First-principles data

According to r2SCAN meta-GGA, the 193Ir Mössbauer effect in intermetallic CaIr3Ga4 (P4/mmm) has a mean isomer shift δ with respect to metallic iridium of 1.29 mm/s.
According to r2SCAN meta-GGA, α-NiS (P63/mmc) has a Ni 3d orbital occupancy per atom of 8.5, a VBM-referenced center of mass of the occupied Ni 3d partial DOS of -2.61 eV, a S 3p orbital occupancy per atom of 4.8 and a VBM-referenced center of mass of the occupied S 3p partial DOS of -4.14 eV.
At the r2SCAN meta-GGA level, La2FeSi2 (C2/m) shows a spin wave (SW) bandwidth WSW of 135 meV and a fastest spin-wave speed of 74 km s⁻¹.
According to r2SCAN meta-GGA, the yttrium zirconium arsenide Y4ZrAs5 (I4/m) has an Y 4d orbital occupancy per atom of 2.0, a Zr 4d orbital occupancy per atom of 2.8, a centre of gravity of the occupied Zr 4d states with respect to the Fermi energy of -3.11 eV, an As 4s orbital occupancy per atom of 1.5, a centre of gravity of the occupied As 4s states with respect to the Fermi energy of -11.08 eV and an As 4p orbital occupancy per atom of 3.9.
At the r2SCAN meta-GGA level, Ba3LaO9Sb2 (P-3m1) shows a R(450 nm) of 11 %, a R(550 nm) of 11 %, a R(633 nm) of 13 % and a R(650 nm) of 12 %.
According to r2SCAN meta-GGA, intermetallic Nb5VIr2 (P-4m2) has a shortest Nb–V bond length of 2.53 Å, a minimum Nb–Nb interatomic distance of 2.54 Å and a shortest Nb–Ir bond length of 2.81 Å.
According to r2SCAN meta-GGA, AuAlBi (P4/nmm) has a R(450 nm) of 71 %, a R(550 nm) of 66 %, a R(633 nm) of 71 % and a R(650 nm) of 71 %.
According to r2SCAN meta-GGA, the calcium gallium rhodium oxide Ca2GaRhO5 (Cmc2_1) has an electron density-of-states effective mass of 1.9 m_0, a conduction-band effective DOS at 300 K of 6.5e+19 cm^-3, an energy difference between the first and second conduction bands of 0.06 eV, an effective mass (holes) of 5.9 m_0, a density of states effective mass of holes of 6.6 m_0 and a VB effective density of states at 300 K of 4.2e+20 cm^-3.
At the HSE06 hybrid DFT level, Ag2Br3Cl (Pm) shows a calculated minimum vertical gap between the valence and conduction bands of 1.08 eV.
At the r2SCAN + spin-orbit coupling level, the rubidium sodium cobalt hydride Rb2NaCoH6 (Fm-3m) shows a valence-band split-off energy of 0.095 eV, a magnitude of the valence-band spin splitting of 0.00 meV, a valence-band spin-splitting coefficient α of 0.00 eV Å, a spin-splitting energy ΔE (CB) of 0.00 meV and a spin-splitting coefficient αCB of 0.00 eV Å.
At the r2SCAN meta-GGA level, intermetallic ZrTaFe (Amm2) shows a minimum Fe–Fe interatomic distance of 2.50 Å, a shortest Ta–Fe bond length of 2.57 Å, a shortest Zr–Fe bond length of 2.99 Å and a shortest Zr–Ta bond length of 3.00 Å.
According to r2SCAN meta-GGA, intermetallic Pd2Au6Ga (P-1) has a small-sphere absorption in water over the 400–700 nm range of 24 μm²/μm³ and a small-sphere absorption in water over the 700–1350 nm range of 4.8 μm²/μm³.